Calculated properties

Formula	System	Theory	Remark	Result
aqueous conversion of [Hf(C2H3O2)(OH)5]²⁻ (distorted pentagonal bipyramidal, singlet, ligand bound by 2 carboxyl O) to [Hf(C2H3O2)(OH)5(H2O)]²⁻ (pentagonal bipyramidal, singlet, ligand bound by 1 carboxyl O)	balanced by liquid water; ligand, in any protonation state: acetate	ωB97M-V/SMD//B3LYP-D4 with no outer waters	not checked against measurements	Gibbs energy change under standard-state conditions at 25 °C 26.8 kJ mol⁻¹
pristine Pt(111)	MoF6 adsorbed, supercell area 1.07 nm², p_gas = 10 Pa	transition-state theory on rev-vdW-DF2//r2SCAN+rVV10	this method missed its lab check on desorption; a structure isn't fully relaxed; its electronic state is in doubt	lg θeq for molecular adsorption at 250 °C, with no reactions considered -8.1